{"formula": "Mg2HfTiAg8", "sg": "Immm", "xc": "r2SCAN meta-GGA", "mean distance from Hf to its 10 nearest neighbours [Å]": 2.887}